According to transition-state theory on r2SCAN+rVV10, the reaction Ru(tmm)(CO)3 → Ru(tmm)(CO)2* + CO* (Ru(tmm)(CO)3 = tricarbonyl(trimethylenemethane)ruthenium) at a full inhibitor layer of aniline (bound by aniline → C6H6N* + ½ H2; 1.9 per nm²), less one molecule per cell, on clean (0001) surface of ruthenium (in-plane cell area 1.57 nm², pressure of the gas 10 Pa) (remark: not checked against measurements; with estimated vibrations) has an Arrhenius activation energy E_a with the adsorbed state as initial state, T = 250 °C of 0.12 eV, a log10(A / s⁻¹) for the reaction from the adsorbed state at 250 °C of 13.1, a log10[k(250 °C)/s⁻¹] for the adsorbed precursor state reacting of 12.0, a base-10 logarithm of the reverse rate coefficient in s⁻¹ at 250 °C of 10.7 and a log10(r_fwd / s⁻¹) per site at 250 °C, reverse reaction neglected of 4.2.
According to transition-state theory on r2SCAN+rVV10, the reaction N-H* + HfCp(NMe2)3 → N-Hf(C5H5)(NMe2)2* + HNMe2 (HfCp(NMe2)3 = (cyclopentadienyl)tris(dimethylamido)hafnium) at a full inhibitor layer of acetic acid (bound by AcOH + NH2* → C2H3O2* + NH3; 4.3 per nm²) on amorphous Si3N4 with 4.3 NH2 and 4.3 NH per nm² (1.16 nm² cell, gas at 10 Pa) (remark: not checked against measurements; from a constrained structure, not a true saddle; its edge-sharing tetrahedra may be unusually reactive; one patch of a glass that a learned potential made; the slab has a lower form; with estimated vibrations) has an Arrhenius activation energy E_a with the adsorbed state as initial state, T = 250 °C of 1.96 eV, a log10(A / s⁻¹) for the reaction from the adsorbed state at 250 °C of 11.0, a log10[k(250 °C)/s⁻¹] for the adsorbed precursor state reacting of -7.9 and a log10 of the reaction probability at 250 °C of -21.6.
At the transition-state theory on r2SCAN+rVV10 level, the reaction Ru(tmm)(CO)3 → Ru(tmm)(CO)2* + CO* (Ru(tmm)(CO)3 = tricarbonyl(trimethylenemethane)ruthenium) at a full inhibitor layer of benzenethiol (bound by PhSH → C6H5S* + ½ H2; 5.4 per nm²) on clean (111) surface of copper (in-plane cell area 1.48 nm², pressure of the gas 10 Pa) (remark: not checked against measurements; a surface atom is drawn up, over an unknown barrier; from a constrained structure, not a true saddle; with estimated vibrations) shows an Arrhenius activation energy E_a with the adsorbed state as initial state, T = 250 °C of 3.13 eV, a log10(A / s⁻¹) for the reaction from the adsorbed state at 250 °C of 13.0, a log10[k(250 °C)/s⁻¹] for the adsorbed precursor state reacting of -17.1 and a log10 of the reaction probability at 250 °C of -32.0.
According to transition-state theory on r2SCAN+rVV10, the reaction Ru(EtCp)2 → C14H17Ru* + H* (by C-H scission, on the surface's metal atoms; Ru(EtCp)2 = bis(ethylcyclopentadienyl)ruthenium) at a full inhibitor layer of pivalic acid (bound by tBuCOOH → C5H9O2* + ½ H2; 3.9 per nm²) on clean (100) surface of TiN (in-plane cell area 1.78 nm², pressure of the gas 10 Pa) (remark: not checked against measurements; from a constrained structure, not a true saddle; its electronic state is in doubt; the reference layer relaxed to a lower form; with estimated vibrations) has an Arrhenius activation energy E_a with the adsorbed state as initial state, T = 250 °C of 2.90 eV, a log10(A / s⁻¹) for the reaction from the adsorbed state at 250 °C of 13.5 and a log10[k(250 °C)/s⁻¹] for the adsorbed precursor state reacting of -14.4.
According to transition-state theory on optB88-vdW//r2SCAN+rVV10, the reaction [C6H5N]H* + MoO2Cl2 → [C6H5N]MoOCl2(OH)* at a full inhibitor layer of aniline (bound by aniline + OH* → C6H6N* + H2O; 3.9 per nm²) on a-Ta2O5 (4.7 OH/nm²) (in-plane cell area 1.27 nm², pressure of the gas 10 Pa) (remark: not checked against measurements; one patch of a glass that a learned potential made; the slab has a lower form; with estimated vibrations) has an Arrhenius activation energy E_a with the adsorbed state as initial state, T = 400 °C of 1.37 eV, a log10[k(400 °C)/s⁻¹] for the adsorbed precursor state reacting of 0.5, a base-10 logarithm of the reverse rate coefficient in s⁻¹ at 400 °C of 8.5 and a log10(r_fwd / s⁻¹) per site at 400 °C, reverse reaction neglected of -8.3.
According to transition-state theory on optB88-vdW//r2SCAN+rVV10, the reaction OH* + aniline → NHPh* + H2O on SiOCH, modeled as methylated amorphous SiO2 with 2.8 Si-CH3 and 1.4 OH per nm² (in-plane cell area 1.45 nm², pressure of the gas 10 Pa) (remark: r2SCAN+rVV10 missed its lab check on sticking probabilities; one patch of a glass that a learned potential made; the slab may have a lower form; with estimated vibrations) has an Arrhenius activation energy E_a with the adsorbed state as initial state, T = 250 °C of 1.71 eV, a log10[k(250 °C)/s⁻¹] for the adsorbed precursor state reacting of -4.6, a base-10 logarithm of the reverse rate coefficient in s⁻¹ at 250 °C of 3.0 and a log10 of the reaction probability at 250 °C of -12.3.
At the transition-state theory on r2SCAN+rVV10 level, the reaction MoCl5 → MoCl4* + Cl* at a full inhibitor layer of butanethiol (bound by BuSH → C4H9* + S* + ½ H2; 2.7 per nm²) on clean (110) surface of tungsten (in-plane cell area 1.48 nm², pressure of the gas 10 Pa) (remark: not checked against measurements; the inhibitors move aside, over an unknown barrier; with estimated vibrations) shows an Arrhenius activation energy E_a with the adsorbed state as initial state, T = 400 °C of 0.44 eV, a log10(A / s⁻¹) for the reaction from the adsorbed state at 400 °C of 13.2, a log10[k(400 °C)/s⁻¹] for the adsorbed precursor state reacting of 9.9, a base-10 logarithm of the reverse rate coefficient in s⁻¹ at 400 °C of 9.1 and a log10(r_fwd / s⁻¹) per site at 400 °C, reverse reaction neglected of 4.1.
According to transition-state theory on r2SCAN+rVV10, the reaction AcOH → OAc* + H* (by O-H scission; AcOH = acetic acid) on bare Co(0001) (0.84 nm² cell, gas at 10 Pa) (remark: this method missed its lab check on sticking probabilities) has an Arrhenius activation energy E_a with the adsorbed state as initial state, T = 250 °C of 0.10 eV, a log10(A / s⁻¹) for the reaction from the adsorbed state at 250 °C of 12.6, a log10[k(250 °C)/s⁻¹] for the adsorbed precursor state reacting of 11.7, a base-10 logarithm of the reverse rate coefficient in s⁻¹ at 250 °C of 2.7 and a log10 of the reaction probability at 250 °C of 0.0.
At the transition-state theory on rev-vdW-DF2//r2SCAN+rVV10 level, the reaction O-H* + Mo(NtBu)2(NMe2)2 → O-Mo(NtBu)2(NMe2)* + HNMe2 (Mo(NtBu)2(NMe2)2 = bis(tert-butylimido)bis(dimethylamido)molybdenum) at a full inhibitor layer of bis(dimethylamino)dimethylsilane (bound by SiMe2(NMe2)2 + H* → SiC4H12N* + C2H7N; 1.8 per nm²) on a-Al2O3 (7.2 OH/nm²) (in-plane cell area 1.11 nm², pressure of the gas 10 Pa) (remark: not checked against measurements; an unconfirmed saddle; crowded by its periodic images; one patch of a glass that a learned potential made; the slab has a lower form; with estimated vibrations) shows an Arrhenius activation energy E_a with the adsorbed state as initial state, T = 250 °C of 1.29 eV and a log10[k(250 °C)/s⁻¹] for the adsorbed precursor state reacting of -3.0.
At the transition-state theory on rev-vdW-DF2//r2SCAN+rVV10 level, the reaction C2H3O2* + H2O → AcOH + OH* at a full inhibitor layer of acetic acid (bound by AcOH + OH* → C2H3O2* + H2O; 4.5 per nm²) on hydroxylated monoclinic ZrO2(-111), with 4.5 bridging OH per nm² (1.33 nm² cell, gas at 10 Pa) (remark: r2SCAN+rVV10 missed its lab check on layers' densities and losses; a higher saddle may lie on the way; the saddle may be that of another motion) shows an Arrhenius activation energy E_a with the adsorbed state as initial state, T = 250 °C of 1.36 eV, a log10[k(250 °C)/s⁻¹] for the adsorbed precursor state reacting of -0.3, a base-10 logarithm of the reverse rate coefficient in s⁻¹ at 250 °C of 11.4 and a log10 of the reaction probability at 250 °C of -7.7.
At the transition-state theory on rev-vdW-DF2//r2SCAN+rVV10 level, the reaction Ge-H* + SiHCl3 → Ge-Cl* + SiH2Cl2 on Si0.5Ge0.5(100)-(2×1), with one H on each dimer atom (1.22 nm² cell, gas at 10 Pa) (remark: this method missed its lab check on sticking probabilities; one random arrangement of the alloy) shows an Arrhenius activation energy E_a with the adsorbed state as initial state, T = 250 °C of 1.23 eV, a log10[k(250 °C)/s⁻¹] for the adsorbed precursor state reacting of 0.5, a base-10 logarithm of the reverse rate coefficient in s⁻¹ at 250 °C of 1.8 and a log10 of the reaction probability at 250 °C of -13.5.
At the transition-state theory on optB88-vdW//r2SCAN+rVV10 level, the reaction O-H* + Hf(NMe2)4 → O-Hf(NMe2)3* + HNMe2 (Hf(NMe2)4 = tetrakis(dimethylamido)hafnium) on (0001) facet of wurtzite-type ZnO bearing 5.6 bridging hydroxyl (OH) groups per square nanometer (in-plane cell area 1.08 nm², pressure of the gas 10 Pa) (remark: r2SCAN+rVV10 missed its lab check on sticking probabilities; crowded by its periodic images; includes a rearrangement of the surface; the polar slab has an unscreened field) shows an Arrhenius activation energy E_a with the adsorbed state as initial state, T = 250 °C of 0.34 eV and a log10[k(250 °C)/s⁻¹] for the adsorbed precursor state reacting of 9.1.
At the transition-state theory on r2SCAN+rVV10 level, the reaction MoOF4 → MoOF3* + F* at a full inhibitor layer of bis(dimethylamino)dimethylsilane (bound by SiMe2(NMe2)2 → SiC6H17N2* + ½ H2; 2.0 per nm²) on clean (110) surface of molybdenum (in-plane cell area 1.54 nm², pressure of the gas 10 Pa) (remark: not checked against measurements; the inhibitors move aside, over an unknown barrier; with estimated vibrations) shows an Arrhenius activation energy E_a with the adsorbed state as initial state, T = 400 °C of 0.38 eV, a log10(A / s⁻¹) for the reaction from the adsorbed state at 400 °C of 13.2, a log10[k(400 °C)/s⁻¹] for the adsorbed precursor state reacting of 10.4, a base-10 logarithm of the reverse rate coefficient in s⁻¹ at 400 °C of 9.4 and a log10(r_fwd / s⁻¹) per site at 400 °C, reverse reaction neglected of 4.2.
According to transition-state theory on optB88-vdW//r2SCAN+rVV10, the reaction O-H* + Ti(NMe2)4 → O-Ti(NMe2)3* + HNMe2 (Ti(NMe2)4 = tetrakis(dimethylamido)titanium) on Cu2O(100) model of the Cu native oxide, with 5.6 bridging OH sites per nm² (in-plane cell area 1.43 nm², pressure of the gas 10 Pa) (remark: r2SCAN+rVV10 missed its lab check on sticking probabilities) has an Arrhenius activation energy E_a with the adsorbed state as initial state, T = 250 °C of 0.18 eV, a log10[k(250 °C)/s⁻¹] for the adsorbed precursor state reacting of 8.9, a base-10 logarithm of the reverse rate coefficient in s⁻¹ at 250 °C of 7.6 and a log10 of the reaction probability at 250 °C of -0.1.
According to transition-state theory on ωB97M-V//r2SCAN+rVV10, the reaction C5H13O2Si* + H2 → C5H14O2Si + H* at a full inhibitor layer of trimethoxy(propyl)silane (bound by Si(nPr)(OMe)3 + H* → SiC5H13O2* + CH4O; 2.5 per nm²) on a-HfO2 (6.7 OH/nm²) (in-plane cell area 1.19 nm², pressure of the gas 10 Pa) (remark: r2SCAN+rVV10 missed its lab check on layers' densities and losses; a higher saddle may lie on the way; one patch of a glass that a learned potential made; the reference surface relaxed to a lower form) has an Arrhenius activation energy E_a with the adsorbed state as initial state, T = 250 °C of 2.07 eV, a log10[k(250 °C)/s⁻¹] for the adsorbed precursor state reacting of -11.6, a base-10 logarithm of the reverse rate coefficient in s⁻¹ at 250 °C of 8.7 and a log10 of the reaction probability at 250 °C of -23.5.
At the transition-state theory on r2SCAN+rVV10 level, the reaction O-H* + HfCl4 → O-HfCl3* + HCl at a full inhibitor layer of 3-hexyne (bound by hexyne + H* → C6H11*; 2.7 per nm²), less one molecule per cell, on model native oxide of Mo: a-MoO3, 4.1 OH nm⁻² (in-plane cell area 1.46 nm², pressure of the gas 10 Pa) (remark: not checked against measurements; a surface atom is drawn up, over an unknown barrier; from a constrained structure, not a true saddle; one patch of a glass that a learned potential made; the products lie above the transition state; with estimated vibrations) shows an Arrhenius activation energy E_a with the adsorbed state as initial state, T = 250 °C of 0.35 eV, a log10(A / s⁻¹) for the reaction from the adsorbed state at 250 °C of 13.1, a log10[k(250 °C)/s⁻¹] for the adsorbed precursor state reacting of 9.8 and a log10 of the reaction probability at 250 °C of -1.1.